Computed values

compound; case; theory; remark; result
freestanding (210)-oriented antipolar Pbca Hf0.5Zr0.5O2 thin film with a thickness of 8 cation layers; hkl relative to a 10.0 Å × 5.2 Å × 5.1 Å cell, alternating Hf and Zr cation planes, each surface covered with 3 H2O per 73 Å² cell; r²SCAN+rVV10; "not checked against measurements; sensitive to the arrangement of H; the k-mesh can miss a band edge"; "ionization potential (IP) at the face with the higher vacuum level 6.25 eV; ionization energy of the surface with the lower vacuum level 6.18 eV; electron affinity (EA) at the higher-vacuum-level face 2.19 eV; electron affinity relative to the lower of the film's two vacuum levels 2.11 eV; calculated Eg (counting any surface states) 4.07 eV"
attack of water on SiF3-OZr(OH)3 (a cluster representing zirconium silicate) that breaks the Si–O bond in aqueous solution; 3 additional explicit water molecules, pure water, associative mechanism; ωB97M-V/C-PCM//B3LYP-D4; "this method missed its lab check; includes the metal's uptake of water; the metal may hold too few waters; forms with a further bridge, which can be much lower, were left out"; "free energy of the pre-reaction complex with respect to the isolated reactants at 25 °C -62.5 kJ mol⁻¹; Gibbs free energy of the first transition state (Si-O bond formation and H transfer) relative to the separated reactants at 25 °C -35.8 kJ mol⁻¹; free energy of intermediate 1 (adduct) at 25 °C with respect to the separated reactants -62.3 kJ mol⁻¹; TS2 free energy vs. free reactants (2 H transfers, 25 °C) -15.6 kJ mol⁻¹; ΔG(IM2) relative to isolated reactants (adduct, T = 25 °C) -48.0 kJ mol⁻¹; Gibbs free energy of TS3 (Si-O bond formation) relative to the separated reactants at 25 °C -24.3 kJ mol⁻¹"
hydroxylated (-111) face of monoclinic-phase HfO2 bearing 2.3 terminal and 2.3 bridging OH groups per square nanometer; "surface Hf atom (bonded to 7 O and H; 2.0 Å below the adsorbate-free surface's top heavy atom) beside intact adsorbed SiH3(NMe2), coverage = 0.76/nm2"; r²SCAN+rVV10; -; "shortest Hf-O bond distance 2.04 Å; longest Hf-O bond distance 2.26 Å; Hf-H bond distance 2.15 Å"
initially bare diamond(100), with symmetric dimers (2×1), after adsorbing 1.0 HCl per nm²; A = 1.01 nm² per surface cell; r²SCAN+rVV10; "from a provisional projection; r2SCAN+rVV10's magnetism here may be an artefact"; "ICOHP_avg,before of retained C–C back bonds for surface C that ends up bonded to 1 added Cl -12.84 eV; mean ICOHP of remaining carbon–carbon back bonds after the modification at surface C attached to 1 added Cl -10.24 eV"
SH,H-co-terminated Ge(100)-(2×1), one SH and one H per dimer, with same-side placement of every SH in the row; etch step (*Ge)2(*GeH)Ge(SH) + H2O(g) → (*Ge)2Ge(OH)(SH) + *GeH2 (H2O breaking the Ge-Ge dimer bond), site Ge starting with bonds to S at 2.26 Å and to Ge at 2.45, 2.46, 2.50 Å, 1.28 nm² cell; HSE06-D3(BJ)//r²SCAN+rVV10; r2SCAN+rVV10 missed its lab check on barriers; "Ea from the adsorbed state 1.33 eV; saddle-point energy relative to the separated reactants 0.95 eV; transition-state energy relative to the final state, ETS − EFS 0.89 eV"
amorphous Ga-Zn oxide (Ga:Zn = 2:1); "O atom (neighbours Ga at 1.86 Å (which has 3 O), Zn at 1.92 Å (4 O), Ga at 1.94 Å (5 O); 4.65 Å from the defect) at an O vacancy holding one H (charge 0; as H on metal; the missing O was bonded to 3 Ga; nearest metals Ga at 2.2 Å, Ga at 2.3 Å, Ga at 2.4 Å, Ga at 2.7 Å and Zn at 3.0 Å)"; HSE06 on r²SCAN geometries; "a learned potential made the glass; this form is never the stable one in HSE06"; "local s spin magnetization inside the PAW sphere 0.009 electrons; p-projected spin density integrated over the atomic PAW sphere 0.089 electrons"
cubic diindium trioxide; Ge–N defect pair (Ge_In–N_O), charge +3, C1 symmetry, atom: the defect's N, with 1 O and 1 Ge as neighbours; DFT (r2SCAN); -; "Einstein wavenumber ν̃_E in the stiffest direction with the remaining atoms held fixed 812 cm-1; Einstein wavenumber along the intermediate principal axis (all other atoms fixed) 622 cm-1; single-atom vibrational frequency in the softest direction with all other atoms frozen 242 cm-1"
Ga2O3 (amorphous); reaction Ga-O + HBr → Ga-Br + H-O of one molecule with one Ga-O bond, at a typical 2.01 Å bond making Ga–O–Ga angles of 112° and 136°, target Ga bonded to 6 O, leaving O to 3 Ga; r²SCAN+rVV10; "a learned potential made the glass; other bonds change too; the molecule falls apart with no barrier; includes a lasting rearrangement of the glass"; ZPE-corrected minus uncorrected reaction energy (both measured from the free gas and the empty glass) 0.18 eV